Simulation summary

| Crystal | Symmetry | System | Theory | Remark | Result |
|---|---|---|---|---|---|
| wurtzite AlN | P6_3mc, hexagonal | Mg replacing Al next to Zr replacing Al (Mg_Al–Zr_Al), charge -1, spin 1/2, about Cs symmetry, nucleus: Al with 4 N at 1.86 to 1.91 Å, 3.3 Å from the atom with the most spin, mean of 2 alike | DD-PBE0 on HSE06 geometries | - | ²⁷Al quadrupolar coupling constant -3.29 MHz; net unpaired spin inside the atomic Voronoi polyhedron 0.012 electrons |
| amorphous phase of In-Ga-Zn-O with 3:2:1 cation stoichiometry | - | Ga atom (bonded to 4 O; 3.09 Å from the defect) at an O vacancy holding two H (charge 0; as two H on metals; the missing O was bonded to 1 In, 1 Ga and 1 Zn; nearest metals Ga at 1.8 Å, Zn at 1.9 Å, In at 2.2 Å, Ga at 3.2 Å and Ga at 3.5 Å) | LAK on r2SCAN geometries | such values missed their lab check; a learned potential made the glass | ⁷¹Ga quadrupolar coupling constant C_Q -18.0 MHz |
| HI adsorbed on Si-terminated PtSi(011) (axes b < a < c) with 6.3 I per nm² adsorbed beforehand | - | 1.58 nm² cell | r2SCAN+rVV10//rev-vdW-DF2 | the same calculation in rev-vdW-DF2 missed its lab check on clean surfaces; the surface itself rearranges | ΔE_ads (negative for stable adsorption) -0.28 eV |
| amorphous phase of In-Ga-Zn-O with 2:1:3 cation stoichiometry | - | O atom (bonded to 2 In and 2 Zn at 1.89 to 2.26 Å), defect-free, quenched sample 3 | r2SCAN | such values missed their lab check; a learned potential made the glass | ¹⁷O quadrupolar coupling constant C_Q 1.07 MHz; ηQ 0.76 |
| H2O2(ads) on Ir(111) at a preadsorbed hfac coverage of 1.9 nm⁻² | - | 1.61 nm² cell, hfac: hexafluoroacetylacetonate | rev-vdW-DF2 | this method missed its lab check on clean surfaces; an adsorbed state may be short-lived | ΔE_ads (negative for stable adsorption) -0.88 eV |
| reaction Ru(cyclo[CCHCHCHCH])(Cp)* → Ru(Cp)* + cyclo[CCHCHCHCH]* on Al/Ru-terminated RuAl(110) | - | - | r2SCAN+rVV10//rev-vdW-DF2 | the same calculation in rev-vdW-DF2 missed its lab check; an adsorbate's ring lies on the surface, and has nearly left its metal; the barrier may be too low, as DFT didn't follow the whole path; the slab's lower magnetic state isn't used | barrier height from the adsorbed reactant to the transition state 0.67 eV |
| clean (-111)-oriented monoclinic HfO2 surface | - | Cl atom (bonded to 2 Hf of the surface) of reacted SiH3Cl (split into SiH3 (on O) and Cl (on Hf)), coverage 0.76 per nm² | HSE06 ΔSCF on r2SCAN+rVV10 geometries | its lab check passed, but had no case like this; other products may be lower | Cl 2p3/2 binding energy (referenced to the vacuum level of the adsorbate-free surface, calibrated to one measured line) 203.41 eV |
| wurtzite GaN | P63mc | In on Ga's site next to Mn on Ga's site, charge 0, spin 2, about Cs symmetry, nucleus: Ga with 4 N at 1.92 to 1.96 Å, 3.22 Å from the atom with the most spin, mean of 2 alike | r2SCAN on HSE06 geometries | - | ⁶⁹Ga nuclear quadrupole coupling eQV_zz/h 3.19 MHz; net unpaired spin inside the atomic Voronoi polyhedron 0.014 electrons |
| Al(N(CH3)2)3 adsorbed on Al/Ni-terminated NiAl(110) precovered with 21.9 Ni per nm² | - | 1.64 nm² cell | rev-vdW-DF2 | the program warned about an electronic state | shortest interfacial Al–Ni bond, adsorbate Al to surface Ni 2.59 angstrom; shortest interfacial N–Ni bond, adsorbate N to surface Ni 1.97 angstrom; maximum Al–N bond distance in the adsorbate 2.00 angstrom; intramolecular C–N bond length of the adsorbed species 1.48 angstrom |
| amorphous InZnO_x (In/Zn = 1/3) | - | Zn atom (with a share of the trapped electrons; neighbours O at 2.06 and 2.08 Å; H at 1.60 Å; nearest metal Zn at 2.61 Å; 1.48 Å from the defect) at an O vacancy with one H 2.5 Å away (charge -1; as H on metal; the missing O was bonded to 1 In and 3 Zn; the metals nearest to the vacant site are Zn at 1.5 Å, Zn at 1.7 Å, In at 2.1 Å, Zn at 2.1 Å and Zn at 3.1 Å) | r2SCAN | not checked against measurements; a learned potential made the glass; it may ionize in a larger cell; metals trap two of the electrons, and in HSE06 such forms are almost never as stable as charge +1; without the cell's charged background, about 0.2 eV higher per unit of positive charge; with the core hole its sign may differ | initial-state Zn 1s binding energy relative to the average for zinc in the defect-free film 1.25 eV; initial-state Zn 1s core-level shift (CLS) from the same atom's binding energy in the pristine structure 1.01 eV |
| amorphous InGaO_x (In/Ga = 1/5) | - | O atom (bonded to 3 Ga; 2.37 Å from the defect) at interstitial H (charge -1; as H on metal; nearest metals Ga at 1.5 Å, Ga at 2.7 Å, Ga at 2.8 Å, Ga at 2.9 Å and Ga at 3.1 Å) | r2SCAN | such values missed their lab check; a learned potential made the glass; usually not the lowest form at this charge | ¹⁷O quadrupolar coupling constant C_Q 5.39 MHz; ηQ 0.67 |
| missing O atom near the interface of noncrystalline SiO2 with the β-Ga2O3(-201) surface | - | 1.2 Å into the β-Ga2O3 from interface 2, at a site bonded to 3 Ga + 1 Si, Fermi level at the VBM of β-Ga2O3, against O2 molecules | HSE06 | one site in one model; not converged with the cell's size; not checked against measurements | formation energy of the +2 charge state -0.87 eV |
| β-Si3N4 | - | C replacing Si next to Mg replacing Si (C_Si–Mg_Si), charge -1, spin 1/2, about C1 symmetry | DD-PBE0 on HSE06 geometries | - | combined contribution of all carbon atoms to the net spin magnetisation 0.00 electrons; combined contribution of all magnesium atoms to the net spin magnetisation 0.00 electrons; combined contribution of all nitrogen atoms to the net spin magnetisation 0.98 electrons; combined contribution of all silicon atoms to the net spin magnetisation 0.02 electrons |
| gas-phase dissociation YCp2H → YCpH + Cp | - | - | B2GP-PLYP-D3(BJ)//ωB97X-D3(BJ) | not checked against measurements | bond strength (BDE, 0 K) 4.78 eV |
| MoO2Cl2(a) → MoO2Cl(a) + Cl(a) on Si-terminated Mo3Si(110) predosed to a coverage of 14.8 H atoms/nm² | - | 1.35 nm² cell | harmonic transition-state theory on rev-vdW-DF2 | this method missed its lab check on clean surfaces' barriers; the layer rearranges into a higher form than its reference, and a lower one may exist; may be too fast, as any rise to the separated fragments isn't counted | log10 of the probability of reaction per impinging gas molecule at 300 °C, provided the layer does not block it 0.0 |
| layered hexagonal AlN (layers constrained to be planar) doped with 18.8% Mg on the cation sublattice and charge-compensated by 6.25% vacancies on the N sublattice | - | stress-free, one quasi-random Al39Mg9N45 cell | HSE06 on r2SCAN+rVV10 geometries | this method missed its lab check | calculated band-gap energy (counting any defect levels) 1.5 eV |
| O vacancy near the interface of a-SiO2 on ML MoS2 | - | 5.1 Å into the amorphous SiO2 from interface 1, at a site bonded to 2 Si | HSE06+D3(BJ) | one site in one model; a metastable level; not converged with the cell's size; this method missed its lab check | CTL (+2/+1) referenced to the VBM of single-layer MoS2 0.86 eV; (+2/+1) thermodynamic charge transition level referenced to the conduction-band minimum of monolayer MoS2, positive downward 1.26 eV; Fermi level above the amorphous SiO2 VBM at which charge states +2 and +1 have equal formation energy 3.59 eV; EC − Et (+2/+1, a-SiO2) 3.89 eV |
| rutile TiO2 | P4_2/mnm, tetragonal | Ir replacing Ti (Ir_Ti), charge 0, spin 1/2, about C2h symmetry, nucleus: Ir with 6 O at 1.96 to 2.02 Å, part of the defect and with the most spin | DD-PBE0 on HSE06 geometries | transition-metal guests' couplings missed their lab check; much of the isotropic part may be the PAW potential's error; the PAW potential made test molecules' isotropic parts too large; the orbital term is left out, and may be large; the isotropic part lacks core polarization | ¹⁹³Ir isotropic hyperfine coupling constant A_iso -67.2 MHz |
| Pmc21 MgZnO2 doped with 1.3×10^21 cm^-3 Al on Mg sites (6.25% substitution) | - | ordered alloy, periodic array of neutral dopants, at the undoped r2SCAN lattice, no spin-orbit coupling | TASK on r2SCAN geometries | the same calculation in HSE06 missed its lab check | BM shift (undoped host, RBA, same electron density n) 1.032 eV; m*_opt (undoped host, rigid bands, same electron concentration) 0.515 m_e; unscreened plasma energy of the undoped host in the rigid-band approximation at the same electron concentration 1.88 eV |
| monoclinic ZrO2 | P21/c | Ce on Zr's site | r2SCAN | this charge state isn't settled | distance between Ce and its nearest neighbor O in the +2 charge state 2.13 angstrom; cerium displacement from the lattice site in the +2 charge state 0.19 angstrom |
| amorphous InZnO_x (In/Zn = 2/1) | - | In atom (neighbours O at 2.07, 2.07, 2.08, 2.09 and 2.18 Å; nearest metal Zn at 3.22 Å; 2.63 Å from the defect) at interstitial H (charge +1; as a hydroxyl; nearest metals Zn at 2.4 Å, In at 2.6 Å, In at 2.7 Å, In at 2.7 Å and Zn at 3.0 Å) | HSE06 ΔSCF on r2SCAN geometries | not checked against measurements; a learned potential made the glass; includes a lasting rearrangement of the glass; without the cell's charged background, about 0.2 eV higher per unit of positive charge | core-electron binding energy shift ΔCEBE of In 3d from the In mean in the defect-free film -0.10 eV |
| cleavage of the Ti-N bond by aqueous F⁻ in the TiF3-NH2 cluster model of an oxidized Ti nitride surface | - | 3 further explicit waters, etchant at 1 mol/L, a path on which the metal first binds the new group | ωB97M-V/C-PCM//B3LYP-D4 | this method missed its lab check; includes the metal's uptake of water; the metal may hold too few waters | Gibbs free energy of the reactant complex relative to the separated reactants at 25 °C -115.3 kJ/mol |
| interstitial Ge near the interface of HfO2/SiO2 on Si0.75Ge0.25(001) strained to Si | - | 0.3 Å into the Si0.75Ge0.25 from interface 4, the lower (001) face of Si0.75Ge0.25 against SiO2, bonded to 3 Ge + 2 Si at charge +2, bonded to 1 Ge + 1 H + 1 Si at charge -1 | r2SCAN | one site in one model; one charge is only metastable; the same calculation in HSE06 missed its lab check | Et − Ev (+2/+1), Si0.75Ge0.25 -0.22 eV |
| isolated Pb adatom on Cl-terminated Si(100)-(2×1) (one Cl per dimer atom) | - | - | rev-vdW-DF2 | the same calculation in r2SCAN+rVV10 missed its lab check on barriers; the adatom is metastable, as it's lower once it enters or rearranges the surface | lowest hopping diffusion barrier 0.853 eV |